DFT results

Compound; Space group; Theory; Result
Ba3Pd4Bi2Sb2; P-3m1, no. 164; r2SCAN+rVV10; Fermi-level DOS including spin-orbit effects 0.51 per eV per atom
Sc13Al2; P-1, no. 2; r2SCAN; "worst-axis resistivity scaling figure of merit ρ_0 × λ 69.3 ×10⁻¹⁶ Ω m²; current spin polarization 14 %"
Ni2FeO2(BO3); Pbam, no. 55; r2SCAN+U; "∂E_g/∂p -8.3 meV/GPa; calculated derivative of the band gap with respect to ln V 1.57 eV; calculated volume deformation potential of the minimum direct band gap 0.91 eV; volume scaling exponent of the magnetic moment 0.08; inverse volume compressibility 190 GPa"
MgTi2Co3; P4/mmm, no. 123; r2SCAN; "spectral reflectance R(λ) at 450 nm 53 %; spectral reflectance R(λ) at 550 nm 53 %; spectral reflectance R(λ) at 633 nm 51 %; spectral reflectance R(λ) at 650 nm 51 %"
Rb2GeOSe2; C2/m, no. 12; r2SCAN+rVV10; "closest Ge–O contact distance 1.85 Å; closest Ge–Se contact distance 2.28 Å; closest Rb–O contact distance 3.29 Å; closest Rb–Se contact distance 3.35 Å"
Li4NiMoO6; C2, no. 5; r2SCAN+U; on-site magnetic moment m_Ni 1.66 μB
TiIr6Zn5; Immm, no. 71; r2SCAN; "Fermi-level DOS including spin-orbit effects 0.41 per eV per atom; cohesive energy including spin-orbit coupling 4.58 eV atom⁻¹"
C6H9IS3; P-1; r2SCAN+rVV10; "mean net atomic charge of C from Bader analysis -0.25 e; mean net atomic charge of H from Bader analysis 0.09 e; mean net atomic charge of S from Bader analysis 0.46 e; mean net atomic charge of I from Bader analysis -0.70 e"
Sc4Ni2Zn; R-3m; r2SCAN; atomic volume 18.1 Å³ per atom
RbRhTeO6; P312, no. 149; HSE06; calculated E_g (direct) 1.83 eV
BaRhSn; P4/nmm; r2SCAN; "average Bader volume of Ba 33.1 Å^3; average Bader volume of Rh 22.1 Å^3; average Bader volume of Sn 32.2 Å^3"
Nb2VSi2; P4/mbm, no. 127; r2SCAN; "interband contribution to ε_2 at 0.5 eV 70; interband contribution to ε_2 at 0.75 eV 53; interband contribution to ε_2 at 1 eV 45; interband contribution to ε_2 at 1.25 eV 35; interband contribution to ε_2 at 1.5 eV 30; interband contribution to ε_2 at 2 eV 21"
RbTiNbO5; Pnma; r2SCAN; ΔH_f -2.98 eV atom⁻¹
Rb3AlCl6; P21/c, no. 14; r2SCAN+rVV10 shifted to the HSE06 gap; "n(0) 1.62; electronic contribution to the dielectric constant 2.63; n(589 nm) 1.64; long-wavelength birefringence 0.003; Δn(589 nm) 0.003; Abbe number 51"
SrScSi; P4/nmm; r2SCAN; "Sr-4d N(E_F) per eV per Sr atom 0.11; Sc-3d N(E_F) per eV per Sc atom 0.19; Si-3p N(E_F) per eV per Si atom 0.022"
CaLaRh4; F-43m; r2SCAN; ΔH_f -0.59 eV atom⁻¹